With DFT (r2SCAN), we obtain for non-crystalline (Al2O3)0.274(TeO2)0.726 (remark: a learned potential made the glass) a static dielectric constant of 13.0.
With DFT (r2SCAN), we obtain for non-crystalline (SiO2)0.788(Y2O3)0.145(Al2O3)0.067 (remark: a learned potential made the glass) a static dielectric constant of 6.98.